* CuBS2 (space group No. 122): r2SCAN (remark: without LO-TO splitting) maximum zone-center phonon frequency (no LO-TO splitting) 653 cm^-1
* AgCuHgSnS4 (space group No. 82): MACE-MPA-0 (machine-learned potential) (remark: without LO-TO splitting) maximum zone-center phonon frequency (no LO-TO splitting) 303 cm^-1